Relaxed structures from a DFT study of interstitial O near the interface of amorphous HfO2 on amorphous In3GaZn2O8

They can include metastable forms and reference structures, such as a clean host or a free molecule. Learned potentials proposed many of the starting structures, and made any amorphous part.

A periodic cell (Ga10Hf40In30O161Zn20), relaxed in r2SCAN:
261
Lattice="11 0 0 0 11 0 0 0 26.6804" pbc="T T T"
In 1.75 9.277 0.248
O 4.332 5.743 0.291
O 5.261 10.706 0.422
O 3.482 8.247 0.708
Ga 0.787 4.067 0.759
Zn 6.222 1.331 0.888
O 10.473 5.376 0.897
In 9.667 1.765 0.979
O 0.389 7.793 1.127
O 6.943 5.222 1.47
Zn 6.907 7.352 1.508
O 8.851 7.283 1.586
O 7.463 9.604 1.557
In 9.679 9.333 1.785
In 1.986 0.99 1.948
O 0.575 2.58 1.9
O 0.765 10.23 1.905
O 1.9 5.044 1.99
In 4.844 9.468 2.029
Zn 5.631 3.901 2.124
In 3.642 6.472 2.091
In 8.835 5.214 2.338
Ga 0.718 6.46 2.415
O 9.312 0.345 2.501
O 3.568 2.239 2.468
O 6.384 2.146 2.58
Zn 7.388 0.086 2.833
O 9.144 3.158 2.753
O 5.364 7.57 2.776
O 3.176 10.44 2.932
O 2.119 7.346 3.272
Zn 2.977 3.802 3.363
O 4.593 4.973 3.389
O 10.502 5.872 3.657
In 1.59 9.269 3.701
O 5.734 10.584 3.702
Zn 4.345 0.985 3.756
Zn 7.734 2.484 3.943
O 10.295 9.046 3.887
In 10.976 3.382 3.989
O 0.686 1.303 4.286
O 7.906 5.58 4.258
In 10.005 0.087 4.548
In 5.77 6.449 4.615
In 9.253 7.335 4.677
O 8.01 0.605 4.88
O 1.82 3.91 4.87
O 7.273 8.011 4.88
O 3.526 1.298 5.46
In 6.601 9.799 5.47
O 7.049 3.049 5.668
O 9.773 3.634 5.655
O 3.848 6.856 5.687
O 1.864 9.228 5.761
Ga 8.075 4.619 5.874
In 1.564 1.26 6.222
In 2.599 5.246 6.265
O 6.291 5.442 6.367
O 10.702 0.041 6.533
O 4.741 9.646 6.469
O 9.89 7.946 6.555
Ga 3.351 8.402 6.551
Ga 4.241 0.388 6.893
In 7.637 1.399 6.916
Zn 5.484 3.543 6.891
Zn 0.338 9.164 6.979
O 7.523 10.336 7.239
O 5.578 1.525 7.41
O 3.8 4.176 7.525
O 8.799 5.319 7.453
O 0.987 5.538 7.485
In 10.555 3.98 7.677
O 2.714 0.327 7.892
O 0.843 2.281 7.933
Ga 9.124 7.065 7.938
O 9.057 2.298 8.08
Zn 6.363 6.041 8.168
O 2.834 8.065 8.296
In 10.319 0.566 8.565
O 7.509 7.562 8.738
O 6.325 4.053 8.805
O 0.498 9.745 8.866
Zn 1.44 6.716 8.99
In 7.024 9.693 9.135
O 10.386 7.015 9.286
Zn 5.411 1.298 9.422
Zn 2.127 1.946 9.358
In 2.637 9.812 9.501
In 4.308 4.446 9.573
O 4.953 10.369 9.608
O 7.275 1.153 9.731
In 8.002 3.322 9.755
O 10.022 4.228 9.798
O 5.265 6.413 9.813
O 9.059 10.017 9.75
O 3.986 2.428 9.895
O 2.638 5.634 10.232
Ga 10.506 8.784 10.262
O 10.432 1.204 10.515
O 2.304 0.453 10.736
O 1.311 7.985 10.717
Ga 9.777 5.898 10.777
In 6.991 7.056 11.004
In 3.739 7.205 11.063
O 1.646 2.962 11.191
O 7.983 5.247 11.162
O 6.63 9.087 11.189
In 8.547 0.551 11.273
O 9.145 7.65 11.336
In 10.597 3.033 11.592
O 3.517 9.152 11.597
Ga 5.129 10.123 11.579
O 8.484 2.682 11.773
Zn 0.76 0.38 11.85
In 3.548 1.919 11.937
O 4.048 4.075 12.085
In 2.02 4.794 12.11
O 10.795 9.69 12.076
O 5.419 0.891 12.239
O 10.854 5.237 12.172
O 5.361 6.775 12.526
In 1.339 8.348 12.786
Zn 8.04 4.211 12.899
O 10.794 1.501 13.148
In 9.118 8.786 13.102
O 8.07 10.693 13.066
O 2.555 6.586 13.207
Ga 4.968 5.115 13.252
O 2.586 0.988 13.565
O 5.19 9.853 13.671
O 6.387 4.118 13.796
O 10.699 7.51 13.875
O 1.209 3.923 13.953
Zn 5.849 8.044 13.985
O 7.7 7.687 14.058
Hf 6.339 0.431 14.216
Zn 3.366 10.366 14.335
O 9.193 4.595 14.406
Hf 10.968 5.596 14.373
Zn 9.751 0.713 14.673
Hf 1.157 2.028 14.684
O 2.224 8.777 14.677
O 4.298 5.308 14.99
O 5.186 1.95 15.086
Hf 3.121 6.997 15.345
O 8.048 0.479 15.404
O 0.453 10.941 15.373
Zn 8.273 6.729 15.568
O 10.412 2.427 15.665
O 4.879 7.985 15.677
Hf 5.797 3.922 15.766
O 1.477 5.912 15.837
O 2.442 2.388 16.212
O 9.987 5.974 16.245
O 5.821 10.772 16.162
O 3.09 10.733 16.284
O 7.461 2.84 16.385
Hf 9.244 3.878 16.421
O 6.916 5.485 16.378
Hf 1.343 9.748 16.666
Hf 4.312 1.222 16.831
O 7.628 7.977 17.038
Hf 5.796 8.96 17.2
Hf 7.769 0.956 17.325
O 4.617 3.443 17.335
O 2.479 7.846 17.286
O 10.781 8.313 17.371
O 0.125 4.137 17.58
Hf 0.631 6.442 17.647
O 9.462 10.716 17.656
Hf 2.01 3.344 17.891
O 9.227 2.114 18.238
O 8.618 4.684 18.201
O 5.91 1.3 18.289
Hf 7.062 6.048 18.342
Hf 9.024 8.839 18.33
O 5.295 7.422 18.437
O 4.475 9.936 18.523
O 7.208 10.062 18.522
O 1.27 10.695 18.468
O 3.337 1.902 18.658
O 2.172 5.205 18.71
O 0.874 2.167 19.109
Hf 10.466 0.596 19.22
O 5.97 4.837 19.338
Hf 5.209 3.025 19.415
Hf 10.043 3.713 19.419
Hf 3.586 8.192 19.367
O 10.675 5.906 19.498
O 8.337 7.216 19.478
O 1.479 7.753 19.751
O 9.999 9.51 19.993
Hf 5.893 10.747 20.039
Hf 2.475 0.704 20.075
O 6.819 2.437 20.439
Hf 1.526 5.802 20.629
O 3.619 6.6 20.624
O 4.491 1.077 20.715
O 9.797 1.98 20.696
O 8.703 4.539 20.713
O 2.7 9.749 20.739
O 5.066 9.096 20.923
O 0.609 0.217 20.999
O 0.469 4.024 21.034
O 4.258 3.731 21.107
Hf 9.293 6.378 21.129
Hf 0.688 9.11 21.189
O 7.325 10.691 21.392
O 2.263 1.964 21.692
Hf 7.473 3.481 21.933
O 0.104 7 21.888
Hf 0.282 2.173 22.076
O 8.02 7.648 22.067
Hf 4.408 5.547 22.18
O 6.418 5.223 22.339
O 2.266 5.671 22.528
Hf 4.107 2.201 22.62
Hf 3.891 9.201 22.608
Hf 8.2 9.561 22.676
O 1.952 8.608 22.833
O 10.218 9.395 22.795
O 4.167 0.112 23.13
O 8.878 5.409 23.068
O 6.169 2.343 23.152
O 8.865 2.648 23.249
O 4.764 7.416 23.237
O 4.059 4.099 23.597
O 0.569 0.69 23.716
O 0.403 3.268 23.812
Hf 7.273 6.596 23.759
Hf 1.313 6.9 23.792
O 8.648 10.951 24.234
O 7.305 8.626 24.273
O 3.144 1.913 24.523
Hf 9.678 4.207 24.546
Hf 7.454 1.716 24.624
Hf 10.498 10.249 24.692
O 6.197 0.068 24.828
O 5.744 5.855 24.934
O 10.927 5.913 24.894
O 3.808 9.272 24.865
O 2.798 6.328 25.033
Hf 1.152 1.905 25.25
O 0.596 8.5 25.245
Hf 4.189 0.247 25.257
O 7.964 3.519 25.458
Hf 3.698 4.453 25.515
O 8.405 6.211 25.49
Hf 4.509 7.446 25.574
O 5.541 2.147 25.91
Hf 7.238 9.812 26.111
O 10.892 0.525 26.221
O 10.54 3.09 26.191
O 2.091 3.568 26.242
O 9.282 9.124 26.226
Zn 6.865 4.914 26.26
Hf 10.033 7.093 26.356
O 2.467 0.338 26.52
O 5.236 3.458 26.541
O 7.951 0.939 26.636
O 6.126 8.142 26.562

A periodic cell (Ga10Hf40In30O161Zn20), relaxed in r2SCAN:
261
Lattice="11 0 0 0 11 0 0 0 26.6804" pbc="T T T"
In 1.818 9.187 0.218
O 4.162 5.481 0.308
O 5.254 10.755 0.395
O 5.015 4.292 0.498
O 3.534 8.116 0.706
Zn 6.002 1.556 0.779
Ga 0.85 4.061 0.775
O 10.538 5.378 0.948
In 9.595 1.818 0.966
O 0.485 7.744 1.094
O 7.063 5.343 1.58
O 8.943 7.337 1.606
Zn 6.988 7.432 1.561
O 7.443 9.602 1.567
In 9.686 9.387 1.769
O 0.758 10.195 1.842
In 1.969 0.95 1.854
O 0.58 2.562 1.897
O 1.952 5.025 2.025
In 4.885 9.441 1.959
In 3.656 6.467 2.183
O 3.566 2.151 2.437
Zn 5.834 4.018 2.378
In 8.937 5.258 2.411
Ga 0.751 6.445 2.42
O 9.286 0.381 2.486
O 6.476 2.196 2.512
Zn 7.328 0.198 2.697
O 9.174 3.181 2.776
O 5.381 7.564 2.803
O 3.167 10.374 2.847
Zn 3.032 3.732 3.333
O 2.12 7.346 3.317
O 4.606 4.99 3.494
O 5.73 10.611 3.642
O 10.55 5.925 3.707
In 1.572 9.277 3.686
Zn 4.249 0.884 3.758
O 10.305 9.084 3.884
Zn 7.78 2.483 3.968
In 0.023 3.332 3.996
O 0.685 1.259 4.296
O 7.944 5.619 4.304
In 9.97 0.098 4.55
In 5.797 6.512 4.673
In 9.277 7.378 4.695
O 1.865 3.898 4.837
O 7.992 0.638 4.887
O 7.298 8.064 4.873
In 6.605 9.861 5.417
O 3.503 1.27 5.465
O 7.062 3.076 5.674
O 9.802 3.625 5.651
O 3.855 6.882 5.697
O 1.866 9.282 5.754
Ga 8.108 4.63 5.891
In 1.551 1.186 6.239
In 2.612 5.247 6.233
O 6.318 5.468 6.393
O 4.751 9.661 6.44
O 10.668 0.03 6.544
Ga 3.347 8.431 6.541
O 9.905 7.951 6.578
Ga 4.25 0.394 6.903
In 7.632 1.413 6.934
Zn 5.498 3.57 6.891
Zn 0.348 9.169 6.991
O 7.504 10.348 7.225
O 5.572 1.549 7.409
O 3.814 4.202 7.517
O 8.829 5.309 7.473
O 1.008 5.528 7.473
In 10.581 3.971 7.679
O 2.726 0.312 7.908
O 0.847 2.257 7.936
Ga 9.137 7.057 7.951
O 9.063 2.312 8.084
Zn 6.356 6.053 8.191
O 2.821 8.079 8.281
In 10.308 0.567 8.574
O 7.523 7.56 8.749
O 6.325 4.062 8.815
O 0.501 9.754 8.877
Zn 1.452 6.713 8.977
In 7.026 9.688 9.12
O 10.405 7.015 9.294
Zn 5.413 1.307 9.425
Zn 2.128 1.936 9.363
In 2.638 9.804 9.518
In 4.302 4.45 9.57
O 4.964 10.374 9.602
O 7.279 1.167 9.719
O 9.056 10.018 9.747
In 8.011 3.336 9.755
O 10.037 4.229 9.806
O 5.261 6.422 9.826
O 3.983 2.432 9.897
O 2.634 5.635 10.235
Ga 10.51 8.788 10.265
O 10.427 1.201 10.523
O 2.306 0.452 10.747
O 1.327 7.995 10.723
Ga 9.788 5.9 10.782
In 6.995 7.061 11.013
In 3.733 7.201 11.082
O 1.645 2.959 11.199
O 7.991 5.253 11.163
O 6.641 9.092 11.185
In 8.535 0.554 11.269
O 9.153 7.653 11.337
In 10.595 3.032 11.597
O 3.53 9.155 11.595
Ga 5.138 10.124 11.573
O 8.481 2.685 11.772
Zn 0.757 0.381 11.854
In 3.548 1.918 11.941
O 4.044 4.075 12.089
In 2.017 4.79 12.115
O 10.795 9.69 12.08
O 5.423 0.891 12.237
O 10.856 5.241 12.182
O 5.363 6.776 12.533
In 1.331 8.345 12.794
Zn 8.041 4.214 12.899
In 9.116 8.789 13.104
O 8.07 10.696 13.065
O 10.792 1.504 13.152
O 2.557 6.586 13.21
Ga 4.967 5.114 13.254
O 2.587 0.99 13.574
O 5.188 9.851 13.67
O 6.387 4.117 13.792
O 10.694 7.51 13.885
O 1.205 3.925 13.961
Zn 5.848 8.045 13.992
O 7.699 7.685 14.056
Hf 6.336 0.427 14.216
Zn 3.364 10.362 14.335
O 9.189 4.594 14.409
Hf 10.963 5.596 14.383
Zn 9.743 0.715 14.672
Hf 1.151 2.028 14.688
O 2.219 8.773 14.684
O 4.296 5.303 14.991
O 5.181 1.947 15.079
Hf 3.117 6.989 15.35
O 8.042 0.47 15.405
O 0.444 10.936 15.369
Zn 8.269 6.728 15.57
O 10.405 2.423 15.671
O 4.873 7.981 15.679
Hf 5.798 3.917 15.759
O 1.471 5.912 15.848
O 2.434 2.395 16.217
O 5.811 10.764 16.161
O 9.979 5.97 16.254
O 3.08 10.73 16.285
O 7.457 2.832 16.382
Hf 9.236 3.876 16.424
O 6.914 5.479 16.377
Hf 1.331 9.741 16.657
Hf 4.301 1.223 16.822
O 7.614 7.972 17.037
Hf 5.783 8.956 17.206
Hf 7.756 0.948 17.324
O 4.623 3.436 17.33
O 2.482 7.841 17.295
O 10.776 8.307 17.367
O 0.108 4.128 17.587
Hf 0.625 6.438 17.665
O 9.449 10.707 17.654
Hf 1.986 3.335 17.903
O 8.601 4.673 18.206
O 5.894 1.288 18.276
O 9.207 2.101 18.253
Hf 7.049 6.043 18.343
Hf 9.017 8.829 18.326
O 5.283 7.41 18.438
O 4.462 9.921 18.534
O 7.197 10.053 18.527
O 1.254 10.689 18.458
O 3.322 1.895 18.651
O 2.156 5.194 18.723
O 0.849 2.152 19.111
Hf 10.443 0.582 19.226
O 5.966 4.829 19.348
Hf 5.204 3.016 19.392
Hf 10.023 3.707 19.427
Hf 3.562 8.176 19.359
O 10.656 5.888 19.499
O 8.322 7.211 19.477
O 1.457 7.734 19.737
Hf 2.453 0.669 20.047
O 9.994 9.498 19.984
Hf 5.89 10.73 20.046
O 6.803 2.404 20.424
O 3.599 6.598 20.635
O 4.473 1.058 20.697
O 9.773 1.971 20.716
O 8.685 4.529 20.725
Hf 1.504 5.795 20.651
O 2.681 9.723 20.73
O 5.06 9.09 20.944
O 0.594 0.199 20.994
O 0.458 4.012 21.037
O 4.233 3.717 21.073
Hf 9.273 6.377 21.133
Hf 0.67 9.084 21.2
O 7.314 10.67 21.405
O 2.241 1.951 21.654
Hf 7.458 3.444 21.926
O 0.084 7.003 21.865
Hf 0.274 2.156 22.067
O 7.989 7.633 22.078
Hf 4.393 5.522 22.172
O 6.404 5.178 22.364
Hf 4.086 2.173 22.54
O 2.264 5.654 22.55
Hf 3.881 9.172 22.621
Hf 8.16 9.544 22.716
O 1.948 8.588 22.836
O 10.178 9.393 22.8
O 4.088 0.107 23.111
O 6.126 2.298 23.112
O 8.88 5.406 23.073
O 4.792 7.354 23.245
O 8.785 2.642 23.301
O 4.075 4.066 23.572
O 0.559 0.671 23.708
O 0.335 3.25 23.81
Hf 7.278 6.551 23.774
Hf 1.332 6.876 23.85
O 7.318 8.558 24.32
O 8.625 10.951 24.256
O 3.098 1.955 24.486
Hf 7.365 1.693 24.637
Hf 9.621 4.216 24.583
Hf 10.473 10.25 24.699
O 6.197 10.961 24.741
O 3.898 9.238 24.839
O 10.927 5.885 24.921
O 5.799 5.798 25.019
O 2.746 6.507 25.126
Hf 4.212 0.255 25.222
Hf 1.063 1.918 25.239
O 0.554 8.503 25.243
O 7.897 3.502 25.507
Hf 3.942 3.743 25.501
O 8.451 6.156 25.514
Hf 4.513 7.365 25.485
O 5.275 2.188 25.77
Hf 7.2 9.794 26.118
O 10.812 0.577 26.214
O 10.528 3.141 26.211
O 9.269 9.132 26.242
O 2.138 3.432 26.293
O 2.444 0.259 26.444
Zn 6.976 4.97 26.378
Hf 10.076 7.107 26.376
O 6.087 8.132 26.618
O 7.822 0.979 26.651

A periodic cell (Ga10Hf40In30O161Zn20, charge -2), relaxed in r2SCAN:
261
Lattice="11 0 0 0 11 0 0 0 26.6804" pbc="T T T"
O 4.489 5.966 0.296
In 1.729 9.302 0.261
O 4.993 0.083 0.561
Ga 0.93 4.13 0.656
O 3.482 8.331 0.722
In 9.579 1.977 0.887
O 10.517 5.402 0.905
O 4.27 3.597 1.041
O 0.464 7.783 1.114
Zn 4.775 1.811 1.299
O 7.024 5.404 1.417
Zn 6.923 7.484 1.414
O 7.426 9.709 1.462
O 8.886 7.397 1.617
In 9.586 9.465 1.784
O 0.608 2.707 1.905
O 1.995 5.131 1.863
O 0.666 10.191 1.919
In 4.842 9.539 1.964
Zn 7.185 0.512 2.131
In 3.689 6.557 2.102
In 1.736 0.945 2.167
Zn 5.775 4.158 2.166
In 8.877 5.275 2.326
O 9.244 0.489 2.442
Ga 0.744 6.435 2.377
O 6.418 2.294 2.45
O 3.406 1.945 2.785
O 9.132 3.227 2.777
O 5.414 7.667 2.763
O 3.081 10.283 3.013
Zn 3.1 3.818 3.087
O 2.108 7.279 3.346
O 4.627 5.099 3.488
O 5.769 10.71 3.552
O 10.518 5.92 3.651
In 1.484 9.165 3.732
Zn 7.649 2.458 3.915
O 10.236 9.12 3.909
Zn 4.156 0.661 4.02
In 0.008 3.45 3.953
O 0.666 1.287 4.27
O 7.926 5.642 4.258
In 9.9 0.177 4.479
O 1.896 4.02 4.638
In 5.778 6.558 4.633
In 9.224 7.385 4.635
O 7.971 0.707 4.939
O 7.272 8.089 4.928
In 6.624 9.948 5.311
O 3.464 1.307 5.639
O 9.819 3.667 5.645
O 7.055 3.104 5.68
O 3.856 6.935 5.71
O 1.832 9.314 5.802
Ga 8.106 4.648 5.851
In 2.618 5.261 6.107
In 1.507 1.077 6.251
O 6.327 5.509 6.362
O 4.745 9.716 6.401
O 10.611 0.029 6.513
O 9.896 7.891 6.543
Ga 3.349 8.474 6.554
Zn 5.491 3.6 6.834
In 7.621 1.436 6.935
Ga 4.255 0.396 7.036
Zn 0.27 9.161 6.969
O 7.463 10.361 7.207
O 1.042 5.5 7.431
O 5.572 1.586 7.455
O 3.812 4.243 7.451
O 8.808 5.278 7.482
In 10.592 3.963 7.654
O 0.835 2.221 7.931
Ga 9.134 7.024 7.93
O 2.701 0.266 7.992
O 9.066 2.322 8.082
Zn 6.347 6.063 8.157
O 2.839 8.078 8.296
In 10.279 0.572 8.564
O 6.316 4.08 8.812
O 7.534 7.547 8.753
Zn 1.467 6.696 8.921
O 0.456 9.745 8.858
In 7.016 9.673 9.086
O 10.416 7.004 9.272
Zn 2.119 1.893 9.361
Zn 5.437 1.348 9.467
In 4.279 4.456 9.496
In 2.584 9.764 9.559
O 4.996 10.402 9.593
O 7.296 1.223 9.74
In 8.015 3.36 9.743
O 9.029 10.027 9.748
O 10.054 4.227 9.8
O 5.255 6.423 9.806
O 3.964 2.444 9.892
O 2.627 5.628 10.222
Ga 10.487 8.783 10.25
O 10.425 1.192 10.526
O 1.324 8.018 10.709
O 2.302 0.435 10.782
Ga 9.804 5.895 10.768
In 6.995 7.049 10.984
In 3.741 7.179 11.082
O 1.639 2.948 11.195
O 8.005 5.254 11.161
O 6.645 9.078 11.172
In 8.528 0.564 11.275
O 9.165 7.649 11.321
In 10.597 3.026 11.6
O 3.55 9.139 11.569
Ga 5.15 10.123 11.557
O 8.493 2.698 11.78
Zn 0.744 0.378 11.87
In 3.545 1.917 11.942
O 4.035 4.061 12.116
In 2.018 4.778 12.107
O 10.784 9.685 12.076
O 5.424 0.892 12.228
O 10.864 5.244 12.178
O 5.373 6.756 12.525
In 1.327 8.338 12.784
Zn 8.053 4.22 12.908
In 9.113 8.783 13.093
O 8.064 10.691 13.066
O 10.79 1.497 13.167
O 2.562 6.579 13.184
Ga 4.97 5.102 13.266
O 2.602 0.999 13.588
O 5.196 9.845 13.645
O 6.401 4.12 13.802
O 10.695 7.505 13.879
O 1.201 3.91 13.954
Zn 5.854 8.038 13.975
O 7.707 7.676 14.053
Hf 6.344 0.418 14.224
Zn 3.379 10.363 14.336
O 9.207 4.584 14.418
Hf 10.974 5.589 14.385
O 2.24 8.772 14.648
Zn 9.756 0.706 14.704
Hf 1.16 2.019 14.704
O 4.312 5.304 15.004
O 5.211 1.951 15.083
Hf 3.122 6.995 15.345
O 8.049 0.459 15.423
O 0.461 10.927 15.373
Zn 8.292 6.734 15.576
O 10.415 2.415 15.692
O 4.888 7.974 15.665
Hf 5.823 3.917 15.781
O 1.482 5.899 15.832
O 5.792 10.739 16.128
O 2.448 2.404 16.219
O 9.999 5.967 16.257
O 3.086 10.738 16.279
O 7.487 2.832 16.397
O 6.956 5.469 16.385
Hf 9.262 3.886 16.453
Hf 1.353 9.735 16.68
Hf 4.322 1.223 16.823
O 7.644 7.971 17.031
O 2.477 7.836 17.238
Hf 5.802 8.947 17.196
O 4.644 3.428 17.334
Hf 7.798 0.958 17.35
O 10.791 8.304 17.373
O 0.138 4.128 17.597
Hf 0.664 6.44 17.677
O 9.488 10.716 17.669
Hf 2.014 3.337 17.916
O 8.636 4.67 18.233
O 5.918 1.278 18.26
O 9.237 2.101 18.29
Hf 9.038 8.832 18.337
Hf 7.083 6.038 18.358
O 5.317 7.388 18.422
O 4.489 9.902 18.512
O 7.221 10.055 18.489
O 1.285 10.685 18.46
O 3.351 1.886 18.646
O 2.208 5.203 18.705
O 0.883 2.146 19.118
Hf 10.485 0.581 19.253
O 6 4.807 19.329
Hf 5.226 2.999 19.436
Hf 3.646 8.143 19.425
Hf 10.06 3.709 19.467
O 10.694 5.894 19.501
O 8.354 7.209 19.478
O 1.525 7.73 19.71
O 10.029 9.505 19.983
Hf 5.912 10.726 20.029
Hf 2.523 0.661 20.064
O 6.858 2.404 20.389
O 4.526 1.052 20.681
Hf 1.555 5.806 20.66
O 3.643 6.576 20.701
O 2.735 9.71 20.73
O 9.837 1.968 20.769
O 8.745 4.518 20.783
O 5.099 9.052 20.89
O 0.664 0.188 20.993
O 0.545 4.011 20.999
O 4.335 3.719 21.157
Hf 9.311 6.387 21.171
Hf 0.715 9.079 21.203
O 7.376 10.685 21.327
O 2.336 1.944 21.648
O 0.13 7.02 21.846
Hf 7.422 3.455 21.945
O 8.038 7.686 22.05
Hf 0.396 2.153 22.064
Hf 4.393 5.474 22.335
O 6.442 5.209 22.38
O 2.246 5.643 22.562
Hf 3.912 9.158 22.594
Hf 4.151 2.174 22.682
Hf 8.23 9.607 22.675
O 1.974 8.575 22.814
O 10.244 9.435 22.772
O 4.217 0.039 23.088
O 6.144 2.277 23.081
O 8.951 5.52 23.113
O 4.83 7.404 23.255
O 8.635 2.819 23.463
O 0.621 0.706 23.706
O 4.034 4.037 23.69
O 0.358 3.248 23.754
Hf 7.305 6.646 23.755
Hf 1.391 6.892 23.886
O 7.271 8.678 24.235
O 8.616 10.897 24.281
O 3.206 1.785 24.534
Hf 9.748 4.23 24.583
Hf 10.499 10.306 24.694
O 3.72 9.236 24.832
O 6.117 0.223 24.947
Hf 7.223 2.003 24.906
O 10.965 5.935 24.943
O 5.815 5.844 24.954
O 2.852 6.387 25.062
O 0.59 8.536 25.237
Hf 4.121 0.134 25.281
Hf 1.22 1.908 25.279
O 8.411 6.328 25.507
Hf 4.543 7.454 25.553
O 5.751 3.089 25.681
Hf 4.088 4.311 25.807
O 8.332 3.542 25.889
Hf 7.345 9.957 26.021
O 2.183 3.628 26.066
O 10.831 0.606 26.201
O 10.738 3.142 26.177
Zn 6.997 4.904 26.247
O 9.321 9.168 26.232
Hf 10.072 7.151 26.378
O 2.363 0.349 26.515
O 6.066 8.398 26.535
O 7.909 0.97 26.664
